B3LYP-D4/C-PCM with no outer waters run on [V(C2H4O2)(OH)(H2O)4]2+ in water, octahedral, triplet, ligand bound by 1 carboxyl O, protonated at carboxyl O; ligand, in any protonation state: acetate finished: V–O coordination distance for the bound carboxyl group = 2.038 Å, r(V-OH) = 1.859 Å, shortest bond distance between vanadium and an aqua ligand = 2.064 Å, maximum V–O distance to coordinated water = 2.084 Å